| compound | space group | functional | remark | ΔE_f [eV/atom] |
|---|---|---|---|---|
| Sr3Ta2TiO9 | P-3m1 | TM | - | -3.11 |
| In3Au2Sb5 | #12 | r2SCAN meta-GGA | - | -0.04 |
| NaLi2Rh3O6 | #148 | TPSS | doubtful: it includes the strain energy of another functional's geometry | -1.15 |
| MgSc4Ir2 | R-3m | DFT (PBEsol) | - | -0.62 |
| Cd2Zn2SSe3 | #156 | r2SCAN meta-GGA | - | -0.81 |
| Ba2AuCuAs2 | P-6m2 | r2SCAN meta-GGA | - | -0.99 |
| NbIrCoCu | #216 | RPA@PBEsol | doubtful: it includes the strain energy of another functional's geometry | -0.16 |
| TaSn3S2Se6 | P3m1 | DFT-LDA | doubtful: it includes the strain energy of another functional's geometry | -0.47 |
| Cr2InC | R3m | MACE-MPA-0 (machine-learned potential) | - | 0.03 |
| WGe | P4/nmm | r2SCAN meta-GGA | - | 0.11 |
| CrMoPt6 | #187 | MACE-MPA-0 (machine-learned potential) | - | -0.22 |
| Ta2W2Co | #139 | DFT (PBEsol) | not the ground state | -0.06 |